Simulation summary

We ran strained cells' levels (r2SCAN, without spin-orbit coupling) on Ba4In6O13 in Iba2 and found that its hole deformation potential is 3.8 eV.

We ran strained cells' levels (r2SCAN, without spin-orbit coupling) on SrZnOSe in P63mc and found that its hole deformation potential is 2.6 eV.

When ternary skutterudite Rh2Ge3Se3 in R-3 is calculated with strained cells' levels (r2SCAN, without spin-orbit coupling), the hole deformation potential is 2.9 eV.

We ran strained cells' levels (r2SCAN, without spin-orbit coupling) on CdIn2GeN4 in Pmn2_1 (temperature: 300, bands: hse06, carriers: holes, doping: 19) and found that its hole deformation potential is 1.5 eV.

When LiGaSe2 in I-42d is calculated with strained cells' levels (r2SCAN, without spin-orbit coupling), the hole deformation potential is 1.0 eV.

We ran strained cells' levels (r2SCAN, without spin-orbit coupling) on Ga2AlN3 in Cmc2_1 (temperature: 600, bands: hse06, carriers: holes, doping: 19) and found that its hole deformation potential is 2.4 eV.

When CoScTe in F-43m is calculated with strained cells' levels (r2SCAN, without spin-orbit coupling), the hole deformation potential is 2.2 eV.

We ran strained cells' levels (r2SCAN, without spin-orbit coupling) on ScSbS3 in P2_1/m and found that its hole deformation potential is 1.7 eV.

When Cu2CdSiSe3S in Cm is calculated with strained cells' levels (r2SCAN, without spin-orbit coupling), the hole deformation potential is 1.5 eV.

When CdGaSbTe in Pca21 (temperature: 600, bands: hse06, carriers: holes, doping: 19) is calculated with strained cells' levels (r2SCAN, without spin-orbit coupling), the hole deformation potential is 2.1 eV.

When Mg2CdZn2Te5 in C2 (temperature: 900, bands: hse06, carriers: holes, doping: 19) is calculated with strained cells' levels (r2SCAN, without spin-orbit coupling), the hole deformation potential is 1.3 eV.

We ran strained cells' levels (r2SCAN, without spin-orbit coupling) on Sr3P4 in Fdd2 (temperature: 900, bands: hse06, carriers: holes, doping: 19) and found that its hole deformation potential is 1.9 eV.